Calculated properties

formula & case & method & remark & result \\
\hline
vertical heterostructure of bottom MoSe₂ (AbA), middle WSe₂ (BcB) and top MoSe₂ (CbC) monolayers & site order bottom to top, uppercase = anion, coherently strained layers & HSE06-D3(BJ) on r²SCAN+rVV10 geometries & not checked against measurements & electrostatic potential difference (vacuum above minus vacuum below) -45.6 mV; out-of-plane 2D polarization (positive upward) -0.404 pC/m \\
a 5-layer stack of WSe2 in AbA CaC AbA BcB CaC stacking & sites lettered from the bottom, anions in capitals & HSE06-D3(BJ) on r²SCAN+rVV10 geometries & not checked against measurements & electrostatic potential difference (vacuum above minus vacuum below) -92.7 mV; out-of-plane 2D polarization (positive upward) -0.821 pC/m \\
AbBcA BaCcB structure of bilayer α-In₂Se₃ with octahedral sides in and tetrahedral sides out & under +1% biaxial strain, stacking listed bottom to top, anions in uppercase & HSE06-D3(BJ) on r²SCAN+rVV10 geometries & not checked against measurements & electrostatic potential difference (vacuum above minus vacuum below) 12.1 mV \\
a bilayer of GaSe-type In2SSe (S-In-In-Se from the bottom) on InSe in AbbA CaaC stacking & sites lettered from the bottom, anions in capitals, strained to a common lattice & rev-vdW-DF2 & not checked against measurements & electrostatic potential difference (vacuum above minus vacuum below) 139.4 mV; interlayer shear frequency ωS in the rigid-layer model 13.6 cm-1; interlayer breathing frequency ωLB in the rigid-layer model 23.8 cm-1 \\